Computed values

Q: What does r2SCAN+rVV10 give for a neutral Si-on-Co antisite defect in Cu2CoSiO5 in C2/m (cell size N_atoms = 36)?
A: The total spin magnetic moment of the cell is 15 μB and the max. atomic spin moment ms is 2.645 μB.

Q: What does PBEsol give for a neutral Mn vacancy in Sr2MnSi2O7 in P-421m (48-atom cell)?
A: The total spin magnetic moment of the cell is 13 μB and the max. atomic spin moment ms is 3.923 μB.